DFT results

| Crystal | Space group | System | Theory | Remark | Electron affinity [eV] | measured |
|---|---|---|---|---|---|---|
| Pb2SSe | #129 | (001) surface, thickness t = 12.3 Å | r2SCAN meta-GGA | - | 3.20 | - |
| BaSr2O3 | #71 | (100) surface, thickness t = 9.2 Å | r2SCAN meta-GGA | - | 1.00 | - |
| Hf3Zr2S5Se5 | #8 | atomically thin sheet, 1 layer thick | r2SCAN+rVV10 | - | 5.12 | - |
| BaAgSeF | P4/nmm | (100) surface, 6.5 Å film | HSE06 hybrid DFT | - | 2.20 | - |
| CuV2F12 | #2 | atomically thin sheet, 1 layer thick | HSE06+D3(BJ) | - | 6.57 | - |
| Hf2Zr2SnS10 | #12 | atomically thin sheet, 2-layer-thick film | rVV10 | - | 5.78 | - |
| ZrTeSe4 | #10 | atomically thin sheet, 1 layer thick | r2SCAN meta-GGA | - | 4.66 | - |
| Li2BaSrSb2 | P-3m1 | (11-20) surface, 12.1 Å film | TASK | - | 1.40 | - |
| CuAlF6 | #148 | (11-20) surface, thickness t = 9.7 Å | DFT (PBEsol) | - | 9.59 | - |
| RhPoBr | - | neutral Po vacancy in a sheet, 36-atom cell | HSE06 hybrid DFT | doubtful | 3.85 | - |
| CdZn4S2Te3 | R3m | (11-20) surface, 8.3 Å film | PBEsol+D3(BJ) | - | 3.62 | - |
| alumina | #15 | (010) surface, thickness t = 5.7 Å | HSEsol | - | 3.16 | Al2O3 (phase not stated): electron affinity = 1.35 eV |
| CaBiBS4 | #12 | atomically thin sheet, 2-layer-thick film | rVV10 | - | 4.22 | - |
| SnZnO2 | Pm | (010) surface, 15.3 Å film | r2SCAN meta-GGA | - | 3.15 | - |
| GeSb2Te4 | R3m | sheet, 1 layer | r2SCAN+rVV10 | doubtful | 4.72 | - |
| InAlN2 | #33 | (100) surface, thickness t = 8.6 Å | TASK | - | 3.13 | - |
| barium chromate | #63 | (001) surface, thickness t = 7.9 Å | TASK | - | 3.75 | - |
| SrZn2P2 | #139 | (100) surface, thickness t = 11.7 Å | TM | - | 3.48 | - |
| MgCd4O5 | #82 | (100) surface, thickness t = 7.8 Å | r2SCAN meta-GGA | - | 5.21 | - |
| MoSn2O6 | #136 | (001) surface, thickness t = 4.9 Å | HSE06 hybrid DFT | doubtful | 5.37 | - |
| CsK2At3 | #164 | (10-10) surface, thickness t = 9.0 Å | DFT-LDA | - | 2.54 | - |
| KHg2AlS4 | #23 | (010) surface, thickness t = 11.2 Å | DFT (PBEsol) | - | 4.30 | - |
| Ga2GeS | #122 | (110) surface, thickness t = 4.0 Å | DFT (PBEsol) | - | 3.79 | - |
| Mg2ZnO3 | #36 | (100) surface, thickness t = 9.8 Å | HLE17 | - | 3.13 | - |
| BeAg2SnSe4 | I-4 | (100) surface, 8.8 Å film | DFT (PBEsol) | - | 4.05 | - |
| Fr4HfTe4 | #121 | (110) surface, thickness t = 5.5 Å | r2SCAN meta-GGA | - | 1.65 | - |
| K2Ag2GeS4 | Fddd | (001) surface, 5.2 Å film | HSE06 hybrid DFT | - | 2.17 | - |
| potassium lanthanum sulfide | #166 | (11-20) surface, thickness t = 10.6 Å | DFT-LDA | - | 2.52 | - |
| TaGaOCl4 | - | Br on the Cl site (Br_Cl) in a sheet, 1-in-16 replacement | HISS | - | 4.72 | - |
| trirutile Ta2VO6 | - | (100) surface, thickness t = 7.1 Å | r2SCAN+rVV10 | not the ground state | 4.62 | - |
| BaGaGeH | #156 | (11-20) surface, thickness t = 10.8 Å | DFT (PBEsol) | - | 3.25 | - |
| cesium metavanadate | #57 | (010) surface, thickness t = 12.1 Å | r2SCAN meta-GGA | - | 2.88 | - |